crystal  system  method  remark  result
freestanding (100)-oriented antipolar Pbca Hf$_{0.5}$Zr$_{0.5}$O$_{2}$ thin film with a thickness of 6 cation layers  1 O replaced (2 F for each) per 27 Å² surface cell per side, layer-by-layer Hf/Zr ordering, indices of the 10.0 × 5.2 × 5.1 Å bulk cell  r²SCAN on r²SCAN+rVV10 geometries  not checked against measurements; the bare film is only metastable  E$_{sub}$ per substitution of 2 F for one O on the pristine slab, using HF and producing H$_{2}$O (negative when energetically favoured) -2.667 eV
isolated slab with 6 metal-atom layers built from bulk P42/nmc ZrO$_{2}$ in the (001) orientation  indexed in a 3.6 × 3.6 × 5.2 Å basis, double-sided HCl adsorption, 2 per side per 26 Å² cell  LDA on r²SCAN+rVV10 geometries  not checked against measurements; the bare film is only metastable  energy of adsorption on the initially bare film, per HCl (negative when energetically favoured) -1.736 eV
a free-standing (101) film of 5 cation layers cut from tetragonal (P42/nmc) HfO2  indexed on a 3.6 × 3.6 × 5.2 Å cell, with 4 HF taken up on each face per 45 Å² cell  LDA on r²SCAN+rVV10 geometries  not checked against measurements; the bare film is only metastable; it may have no barrier to the lower form; only metastable  energy of adsorption on the initially bare film, per HF (negative when energetically favoured) -1.833 eV
a free-standing (0001) film of 6 cation layers cut from wurtzite (P63mc) AlN  2×2 cell, with 4 × (NH2⁻ added on the positive face and H⁺ added on the negative face) per 33 Å² cell  LDA on r²SCAN+rVV10 geometries  not checked against measurements; unsure, as the film's gap is nearly or fully closed in r2SCAN+rVV10; includes the effect of the field from its faces' net charge; the bare film is only metastable  NH$_{3}$ adsorption energy per pair of charges placed on the faces, relative to the clean slab (negative if exothermic) -3.210 eV